Simulation summary

calcium gold arsenide (CaAuAs) in P63mc, (11-20)-oriented surface, 11.0 Å film | r²SCAN | ionization energy 4.03 eV